Simulation summary

HSE06 on r2SCAN+rVV10 geometries gives a slab model of the orthorhombic Pca21 Hf₀.₅Zr₀.₅O₂ (011) surface (free-standing, 8 cation layers) (polar axis c, Hf and Zr in alternate planes, with 1 × (O replaced by N on the positive face and O replaced by F on the negative face) per 37 Å² cell) (remark: not checked against measurements; the bare film is only metastable) an energy change from the bare film (per pair of charges put on the faces, taking up HF and NH3 and giving off H2O, negative if favorable) of 0.027 eV and an IP − IP_bare (each from the bulk valence band edge and averaged over both faces) of 0.22 eV.

LDA on r2SCAN+rVV10 geometries predicts that a slab model of the orthorhombic Pca21 ZrO₂ (011) surface (free-standing, 8 cation layers) (polarized along c, with OH⁻ and H⁺ bound to the positive and negative surfaces respectively, each at a coverage of 1 per 38 Å²) (remark: not checked against measurements; the bare film is only metastable) has a H₂O adsorption energy per pair of charges placed on the faces, relative to the clean slab (negative if exothermic) of -2.794 eV.

r2SCAN+rVV10 predicts that a free-standing (0001) film of 6 cation layers cut from wurtzite (P63mc) AlN (2×2 cell, with 4 × (Cl⁻ added on the positive face and H⁺ added on the negative face) per 33 Å² cell) (remark: not checked against measurements; unsure, as the film's gap is nearly or fully closed in r2SCAN+rVV10; includes the effect of the field from its faces' net charge; the bare film is only metastable) has a HCl adsorption energy per pair of charges placed on the faces, relative to the clean slab (negative if exothermic) of -3.586 eV.

LDA on r2SCAN+rVV10 geometries predicts that a slab model of the orthorhombic Pca21 HfO₂ (011) surface (free-standing, 8 cation layers) (polar along c, each face carrying 2 × 2 F in place of 2 O per 37 Å²) (remark: not checked against measurements; includes the effect of the field from its faces' net charge; the bare film is only metastable) has a reaction energy relative to the bare film per O replaced by 2 F, consuming HF and releasing H₂O (negative if favorable) of -2.476 eV.